Calculated properties

ordered Mg₀.₅Cd₀.₅In₂O₄ in No. 216 was studied in DFT-PBEsol, where its electron effective mass m* equals 0.20 m₀.

Cs3Cu2AuZr3N6 in C222 was studied in DFT-PBEsol (remark: doubtful: the gap is so narrow that the bands may be inverted), where its electron effective mass m* equals 0.26 m₀.

Within r²SCAN+rVV10, Zn2Ni2TiSiO8 in Imm2 (remark: doubtful) is found to have an electron effective mass m* of 2.71 m₀.

A sheet of InSe in R3m (2 layers) was studied in PBE+D3(BJ), where its electron effective mass m* equals 0.15 m₀.

Within r²SCAN+rVV10, ordered HfSnS₁.₅Se₂.₅ in No. 8 is found to have an electron effective mass m* of 0.74 m₀.

Within DFT (LDA), Al₆As₄SbP in No. 21 (remark: doubtful) is found to have an electron effective mass m* of 0.25 m₀.

A sheet of BN in P-6m2 (5 layers) was studied in DFT (LDA), where its electron effective mass m* equals 0.52 m₀.

Within DFT-PBEsol, Cs₂AgSbCl₆ double perovskite in No. 225 is found to have an electron effective mass m* of 0.35 m₀.